Computed values

When the (110) surface of Cu3SbTe4 [Pmn21] (11.1 Å film) is calculated with LDA (remark: doubtful: it includes the strain energy of another functional's geometry), the surface energy is 0.40 J/m².
When a (11-20)-oriented surface of Sn3 Sr1 Ti1 [#194] (10.4 Å film) is calculated with r²SCAN, the mean distance to the nearest neighbour is 2.924 Å, the distance between the film's outermost nuclei is 9.954 Å and the shortest distance between two atoms is 2.709 Å.
When a 2D slab of Re2 Se1 Te3 [#2] (2 layers) is calculated with SevenNet-0+D3(BJ) (machine-learned potential), the cleavage energy is 0.58 J/m².
When a neutral missing platinum atom (site 3 of 3) in Cu6 Ni1 Pt5 [#71] (36-atom cell, from the pure elements) is calculated with r²SCAN, the formation energy is 1.62 eV.
When zinc incorporated on the cadmium sublattice (site 3 of 3) in Cd4 S1 Te3 [#31] (1 in 16) is calculated with LC-ωPBE, the calculated widest gap near the Fermi level is 6.297 eV and the calculated gap between filled and empty levels is 6.297 eV.
We ran HSE06 on a (110)-oriented surface of Cu1 Mg1 Sc1 Zn1 [#216] (4.5 Å film) and found that its density of states within about 0.2 eV of the Fermi level is 0.415 states/eV per atom.
We ran r²SCAN on a neutral missing niobium atom in Nb2 Pd9 V1 [#123] (24-atom cell) and found that its mean outward shift of the defect site's first shell of neighbours is 0.007 Å and its largest shift of a host atom is 0.234 Å.
When Al3 As6 Ga4 In1 Sb2 [#8] is calculated with HSE06 (remark: doubtful: it includes the strain energy of another functional's geometry), the energy of mixing from Ga2Al2As3Sb and Ga2In2As3Sb in the Cmm2 structure is 5.785 meV/atom.
When a neutral missing niobium atom in Co8 Nb2 Ta1 Ti1 [#115] (24-atom cell) is calculated with BEEF-vdW, the density of states within about 0.4 eV of the Fermi level is 1.527 states/eV per atom, the spin polarisation near the Fermi level is -23.87 %, the net spin moment of the cell is 10.49 μB and the largest spin moment on one atom is 0.858 μB.
We ran r²SCAN on a neutral missing antimony atom in Ag1 Cs1 Rb1 Sb1 [#11] (32-atom cell) and found that its mean outward shift of the defect site's first shell of neighbours is -0.115 Å and its largest shift of a host atom is 0.409 Å.
We ran LDA on Cu4 Ga1 Y1 [#65] and found that its density of states within about 0.4 eV of the Fermi level is 0.477 states/eV per atom.
When Sb3 Sc2 Y1 [#139] is calculated with LDA (remark: doubtful: it includes the strain energy of another functional's geometry), the formation energy is -1.06 eV per atom.
When bismuth incorporated on the germanium sublattice (4-fold site) in Au1 Ba2 Ge3 In4 [#21] (1 in 9) is calculated with r²SCAN+SOC (remark: doubtful: it includes the strain energy of another functional's geometry), the substitution energy is 0.10 eV.
When Ag2 In2 S3 Te1 [#5] is calculated with r²SCAN, the formation energy is -0.51 eV per atom.
Experiment gives SnSe2 (P-3m1) a band gap of 1.03 eV (n-type). When calcium incorporated on the tin sublattice in 1T-SnSe2 [#164] (1 in 9) is calculated with HSE06+D3(BJ), the calculated widest gap near the Fermi level is 0.732 eV and the calculated gap between filled and empty levels is 0.000 eV.
When Ga2 P1 Zr6 [#189] is calculated with optB88-vdW, the density of states within about 0.4 eV of the Fermi level is 0.938 states/eV per atom.
When a (10-11)-oriented surface of Fe4 Ni1 [#166] (6.3 Å film) is calculated with GGA-PBEsol, the work function is 4.46 eV.
We ran PET-OMat-S (machine-learned potential) on a neutral missing tungsten atom in Ni2 W1 [#191] (36-atom cell, Ni-rich) and found that its formation energy is 2.90 eV.
When a neutral argon interstitial in Cs1 I1 O6 Ti1 [#149] (27-atom cell, from the pure elements) is calculated with LDA (remark: doubtful: it includes the strain energy of another functional's geometry), the formation energy is 0.39 eV.
We ran GGA-PBEsol on a (110)-oriented surface of Ge2 Si3 [#15] (4.7 Å film, hydrogen-capped) and found that its electron affinity is 2.83 eV.
We ran AM05 on the neutral tin self-interstitial in Si13 Sn1 [#44] (28-atom cell) and found that its calculated gap between filled and empty levels is 0.000 eV.
We ran GGA-PBEsol on Pb5 Se4 Te1 [#71] (remark: doubtful: the gap is so narrow that the bands may be inverted) and found that its mean electron effective mass is 0.12 electron masses.
When a neutral missing aluminum atom (5-fold site) in Al3 Au4 Ca2 In1 [#115] (30-atom cell, from the pure elements) is calculated with r²SCAN (remark: doubtful), the formation energy is 1.40 eV.
We ran MVS on a (110)-oriented surface of Hf4 In1 Rh1 [#123] (9.1 Å film) and found that its work function is 4.18 eV.
We ran PET-MAD-S 1.6 (machine-learned potential) on a (0001)-oriented surface of In3 Sc1 Ti3 [#176] (11.7 Å film) and found that its surface energy is 1.26 J/m².
We ran r²SCAN on K3Sb2 [C2/c] and found that its lattice constant a is 9.256 Å, its lattice constant b is 9.533 Å and its lattice constant c is 9.266 Å.
We ran r²SCAN+D3(BJ)-ATM on S7 Te1 V1 W3 [#156] and found that its density of states within about 0.4 eV of the Fermi level is 0.111 states/eV per atom, its spin polarisation near the Fermi level is -50.09 % and its largest spin moment on one atom is 0.840 μB.
We ran GGA-PBEsol on a (110)-oriented surface of Heusler YAu2In (7.3 Å film) and found that its density of states within about 0.2 eV of the Fermi level is 0.468 states/eV per atom.
When a (11-20)-oriented surface of Pb4 S4 Sn1 Te1 [#160] (8.5 Å film) is calculated with HSE03 (remark: doubtful: the cells may differ in a second way, such as a distortion that only some of them made, so their differences needn't come from the stated change), the electron affinity is 3.16 eV.
When a neutral Ga vacancy (site 2 of 2) in In5Ga3Te8 [I4/mmm] (32-atom cell, from the pure elements) is calculated with HSE06 (remark: doubtful: it includes the strain energy of another functional's geometry), the formation energy is 0.05 eV.
We ran HSEsol on Ni2 Pt2 W1 [#12] and found that its density of states within about 0.4 eV of the Fermi level is 0.509 states/eV per atom.
When niobium incorporated on the tungsten sublattice in Ru1 W3 [#223] (1 in 24) is calculated with MS0, the density of states within about 0.4 eV of the Fermi level is 0.920 states/eV per atom.